Computed values

* (OH + H)/Si(100)-(2×1) with one pair on every dimer and all pairs oriented alike along the row, band of the bend of OH bonded to Si (mixed with the rock of CH3 bonded to N; one mode per cell) at the reacting site after the step O-H* + Hf(NEtMe)4 → O-Hf(NEtMe)3* + HNEtMe, 1.2 nm² cell: r²SCAN+rVV10 (remark: the product may have lower forms) share of the named motion in the band 66 %
* gaseous W(C6H6)2, from the crystal with space group Pa-3, 4 formula units per primitive cell, hypothetical packing copied from the Cr analogue: rev-vdW-DF2 dipole moment 0.00 D, lowest harmonic wavenumber 35 cm-1, mean W-C bond length 2.279 Å
* pristine W(110), reaction MoOF4 → MoF4* + O* at a full inhibitor layer of acetic acid (bound by AcOH → C2H3O2* + ½ H2; 7.4 per nm²), 1.48 nm² cell, gas at 10 Pa: transition-state theory on r²SCAN+rVV10 (remark: not checked against measurements; each molecule is taken to wait as the bound ion; from a constrained structure, not a true saddle; the adsorbed precursor is ionized, so this holds only at about one per cell; the inhibitors move aside, over an unknown barrier; with estimated vibrations) Arrhenius activation energy of the reaction from the adsorbed state (400 °C) 2.02 eV, log10 of the prefactor of the reaction from the adsorbed state in s⁻¹ (400 °C) 10.7, log10 of the rate constant of the reaction from the adsorbed state in s⁻¹ (400 °C) -4.5, log10 of the forward rate per site in s⁻¹, ignoring the reverse reaction (400 °C) -6.1
* WSi2 (tungsten disilicide) (I4/mmm, #139), Na impurity, rich limits set by the pure elements or spontaneous vacancies, ignoring other compounds: RPBE on r²SCAN geometries (remark: the same calculation in r2SCAN missed its lab check; may not be converged with the cell's size; this route is in doubt) equilibrium activation energy of diffusion by Si vacancies, from its most stable site (W-rich) 2.27 eV, equilibrium activation energy of diffusion by Si vacancies, from its most stable site (Si-rich) 2.87 eV
* O-deficient, Sc-doped monoclinic HfO2 (P21/c), 18.8% of cation sites holding Sc and 4.69% of O sites empty for charge neutrality, stress-free, one quasi-random Hf26Sc6O61 cell: r²SCAN+rVV10 density 8.931 g/cm³, effective polar phonon frequency 350 cm-1
* amorphous Al2O3 with 7.2 OH per nm², reaction [C4H9O3P]H* + MoO2Cl2 → [C4H9O3P]MoOCl2(OH)* at a full inhibitor layer of butylphosphonic acid (bound by BuPO3H2 + OH* → PC4H10O3* + H2O; 5.4 per nm²), 1.11 nm² cell: r²SCAN+rVV10 (remark: not checked against measurements; an unconfirmed saddle; one patch of a glass that a learned potential made; the reference layer relaxed to a lower form; the slab has a lower form) transition-state energy (relative to the separated reactants) 0.83 eV, activation barrier (from the adsorbed state) 1.27 eV
* Al0.67Sc0.33N (wurtzite), B content 8.33% of cation sites, (0001) film at -1% biaxial strain, one quasi-random Al28Sc16B4N48 cell: DFT (LDA) (remark: the same calculation in r2SCAN+rVV10 missed its lab check) optical permittivity perpendicular to c 5.54, optical permittivity along c 5.82
* the gas-phase ion-pair formation e⁻ + SiMe2(NMe2) → SiMe2⁺ + NMe2⁻ + e⁻: B2GP-PLYP-D3(BJ)//ωB97X-D3(BJ) (remark: not checked against measurements) thermochemical threshold energy at 0 K 10.14 eV
* 4H-SiC(0001), with one OH on each top Si atom, Hf atom (in C8H25HfN4; bonded to 4 N, and to O of the surface) of reacted Hf(NMe2)4 (turned into C8H25HfN4 (with H from the slab, on O)), coverage 1.02 per nm²: HSE06 ΔSCF on r²SCAN+rVV10 geometries (remark: not checked against measurements; an idealized termination; other products may be lower; less sure for a transition metal in a compound) core-level Hf 4f7/2 binding-energy shift (relative to Hf bonded to 4 N in gaseous Hf(NMe2)4) 0.68 eV
* cyclic adsorbate cyclo[CH(CH3)CH2CH2CH2CH2] on a Rh(111) slab: rev-vdW-DF2 (remark: this method missed its lab check on binding energies) harmonic free energy of adsorption at 10 Pa (200 °C) 0.41 eV, harmonic free energy of adsorption at 10 Pa (300 °C) 0.67 eV, harmonic free energy of adsorption at 10 Pa (400 °C) 0.92 eV
* surface reaction CHCCHC_ads → CHCCH_ads + C_ads over Ir(111): harmonic transition-state theory on rev-vdW-DF2 (remark: this method missed its lab check on barriers) log10 of the forward rate constant in s⁻¹ (200 °C) -2.9, log10 of the forward rate constant in s⁻¹ (300 °C) -0.1, log10 of the forward rate constant in s⁻¹ (400 °C) 1.9, log10 of the backward rate constant in s⁻¹ (300 °C, per site at unit coverages) 0.7
* gaseous ZrCp(NH2), name: amido(cyclopentadienyl)zirconium: ωB97M-V//ωB97X-D3(BJ) change in the cation's energy on relaxing from the neutral's geometry -0.05 eV
* gaseous TaBr2⁺, triplet, cation of: tantalum dibromide: ωB97X-D3(BJ) Ta-Br distance (center to ligand) 2.336 Å, Br-Ta-Br angle 121 degrees
* the gas-phase reaction GeH3(SMe) → GeH3 + SMe: CCSD(T)//PBE0-D3(BJ) (remark: not checked against measurements) bond dissociation enthalpy at 298 K 306.1 kJ/mol
* an O vacancy with added 2 F near the interface of amorphous Al2O3 on amorphous InGaZnO4, 0.2 Å into the amorphous InGaZnO4 from interface 1: HISS (remark: one site in one model; a lower structure may be missing; not checked against measurements) passivation reaction energy (negative if exothermic) exchanging atoms with F2 molecules (Fermi level at mid-gap of amorphous InGaZnO4) -5.05 eV, passivation reaction energy (negative if exothermic) from 2 HF, releasing H2 (Fermi level at mid-gap of amorphous InGaZnO4) 1.03 eV
* (100)-oriented Si0.5Ge0.5 with a 2×1 surface whose dimer atoms each carry one H, etch step (*Ge)2(*GeH)SiH + F2(g) → (*Ge)(*GeH)SiHF + *GeF (F2 breaking the Si-Ge back bond), at the Si that starts bonded to H at 1.49, Ge at 2.38, Ge at 2.39 and Ge at 2.45 Å, whose 2.39 Å bond breaks, 1.22 nm² cell: HSE06-D3(BJ)//r²SCAN+rVV10 (remark: its k-points omit Γ, so the gap may be too wide; one random arrangement of the alloy) calculated gap of the thin slab with its surface states (before the step) 2.07 eV, highest occupied level of the slab (before the step, relative to vacuum) -5.27 eV, lowest unoccupied level of the slab (before the step, relative to vacuum) -3.20 eV, calculated gap of the thin slab with its surface states (after the step, with any gaseous product gone) 2.16 eV, highest occupied level of the slab (after the step, with any gaseous product gone, relative to vacuum) -5.62 eV, lowest unoccupied level of the slab (after the step, with any gaseous product gone, relative to vacuum) -3.46 eV
* ZrBi2 (Pnnm, #58), axes c < a < b: DFT (r2SCAN) (remark: without dispersion, so weakly bound layers or chains may lie too far apart) lattice constant a 10.357 Å, lattice constant b 15.617 Å, lattice constant c 4.047 Å
* the gas-phase dissociative electron attachment e⁻ + Si(nPr) → Si + nPr⁻: PBE0-D3(BJ)//ωB97X-D3(BJ) (remark: not checked against measurements) thermochemical threshold energy at 0 K 2.99 eV
* Ga,Ta-codoped polar orthorhombic Hf0.5Zr0.5O2 (Pca2₁) with 6.25% Ga and 6.25% Ta on the cation sites, stress-free, one quasi-random Hf14Zr14Ga2Ta2O64 cell: DFT (PBEsol) mean static permittivity (at fixed strain) 25.0, static permittivity along the long axis a (at fixed strain) 21.2, static permittivity along b (at fixed strain) 27.8, static permittivity along the polar axis c (at fixed strain) 26.0
* perovskite SrHfO3, (110) film at -2% biaxial strain, space group Pnma, pseudocubic axes a ≤ b, single domain at 0 K and fixed strain: DFT (LDA) (remark: not checked against measurements) lowest principal static permittivity 22.0, middle principal static permittivity 23.1, highest principal static permittivity 27.7
* zinc-blende InP (F-43m), Si on P's site: DD-RSH-CAM (remark: a charge may not be stable; this method missed its lab check) transition level above valence band (+1/0) 0.18 eV, transition level below conduction band (+1/0) 1.27 eV, transition level above valence band (0/-1) 0.39 eV, transition level below conduction band (0/-1) 1.06 eV [lab value: InP (F-43m): defect level below the conduction band 7 meV (for Si, donor), defect level above the valence band 0.03 eV (for Si, acceptor)]
* α-cristobalite SiO2(101) with 4.9 single silanols per nm², O atom (in C7H9O2Si; bonded to H and Si; accepting an H bond from O, donating an H bond to O) of the adsorbed product of the step O-SiPh(OMe)2* + H2O → O-SiPh(OH)(OMe)* + MeOH (earlier: SiPh(OMe)3 binds at O-H and loses OMe as MeOH), coverage 0.61 per nm²: r²SCAN+rVV10 (remark: the product may have lower forms) bond length O-H 0.97 Å, bond length O-Si 1.64 Å, hydrogen-bond length from H to its acceptor (accepted from O) 1.80 Å, hydrogen-bond length from H to its acceptor (donated to O) 2.04 Å, height above the adsorbate-free surface's top heavy atom 1.3 Å
* aqueous oxidation of the Si-Si bond of Si(OH)-Si at a corner of a ten-atom cage cut from silicon and capped with H, as on a (111) face (a cluster model of silicon) by H2O2, 3 further explicit waters, etchant at 1 mol/L, multistep oxidation: ωB97M-V/C-PCM//B3LYP-D4 (remark: this method missed its lab check) Gibbs energy of the reactant complex relative to the separated reactants (25 °C) 21.0 kJ/mol, Gibbs energy of the first intermediate relative to the separated reactants (adduct, 25 °C) 86.4 kJ/mol, Gibbs energy of the second transition state relative to the separated reactants (H transfer, 25 °C) 100.2 kJ/mol, Gibbs energy of the second intermediate relative to the separated reactants (adduct, 25 °C) 72.3 kJ/mol, Gibbs energy of the third transition state relative to the separated reactants (Si-O forms, Si-Si breaks, O-O breaks and 2 H transfers, 25 °C) 91.8 kJ/mol, Gibbs energy of the product complex relative to the separated reactants (25 °C) -486.3 kJ/mol
* single I_Si defect 4.1 Å beneath the Si-terminated NbSi2(10-12) surface: RPBE on rescaled rev-vdW-DF2 geometries (remark: the same calculation in rev-vdW-DF2 missed its lab check on pure metals) substitution energy (I taken from gaseous HI minus ½ H2, Si returned to solid Si) 3.70 eV